Calculated properties

| Crystal | Symmetry | Method | Bulk modulus B<sub>0</sub> [GPa] | lab value |
|---|---|---|---|---|
| La<sub>2</sub>Cu<sub>3</sub>Si | Pmm2 | r2SCAN meta-GGA | 77 | - |
| ZrVGe | P4/nmm | HSE06 hybrid DFT | 164 | - |
| ordered SrIrZn<sub>0.5</sub>Cd<sub>1.5</sub> | Pm | MACE-MPA-0 (machine-learned potential) | 50 | - |
| ordered Mg<sub>0.25</sub>Cd<sub>0.25</sub>Zn<sub>0.5</sub>Se<sub>0.75</sub>S<sub>0.25</sub> | Cm | CAM-B3LYP | 60 | - |
| GaIn<sub>2</sub>BAs<sub>4</sub> | P3m1 | GGA-PBEsol | 66 | - |
| Ba2HfZrAu4Ga4 | Imm2 | GGA-PBEsol | 81 | - |
| MnFeZn<sub>4</sub> | P4/mmm | HSE06 hybrid DFT | 89 | - |
| LiLa<sub>2</sub>CuO<sub>2</sub>S<sub>2</sub> | P-4m2 | SevenNet-0 (machine-learned potential) | 75 | - |
| NbRu5Si4 | P4/mmm | GGA-PBEsol | 271 | - |
| Hg<sub>2</sub>Zn<sub>4</sub>S<sub>5</sub>Se | R3m | GGA-PBEsol | 68 | - |
| BeO | F-43m | GGA-PBEsol | 217 | BeO (P63mc): bulk modulus = 220.1 GPa (298 K, isothermal) |
| RbYLuF7 | Amm2 | PET-MAD-S 1.6+D3(BJ) (machine-learned potential) | 65 | - |
| SnPbGe<sub>4</sub>S<sub>2</sub>Te<sub>4</sub> | Cm | MACE-MPA-0 (machine-learned potential) | 32 | - |
| Ba<sub>4</sub>SbBiO | I4mm | HSE06 hybrid DFT | 33 | - |
| ordered PtS<sub>0.75</sub>Se<sub>1.25</sub> | P3m1 | rVV10 | 53 | - |
| CdSc<sub>3</sub>O | Pm-3m | MACE-MPA-0 (machine-learned potential) | 93 | - |
| AgAuTe<sub>2</sub> | C2/m | GGA-PBEsol | 41 | - |
| Ba<sub>3</sub>InO | Pm-3m | GGA-PBEsol | 36 | - |
| Pt4NiPd3Si4 | I-42m | GGA-PBEsol | 217 | - |
| Fe3CoNi2Ge2 | Fmmm | PET-OMat-S (machine-learned potential) | 147 | - |
| monoclinic GaMgScSe2Te2 | C2 | GGA-PBEsol | 25 | - |
| Ba<sub>2</sub>Ni<sub>2</sub>Pt | P-3m1 | HSE06 hybrid DFT | 31 | - |
| RhAsTe | P2<sub>1</sub>3 | r2SCAN meta-GGA | 129 | - |
| TlPbI<sub>3</sub> | R-3 | HISS | 14 | - |